Calculated properties

CSe2 [Pa-3], at 2 GPa / r2SCAN+D3(BJ) / enthalpy relative to the P42/mnm structure -16.40 meV/atom
CS2 [Cmce], at 1.5 GPa / r2SCAN-L (remark: doubtful: it includes the strain energy of another functional's geometry) / enthalpy relative to the P42/mnm structure -19.29 meV/atom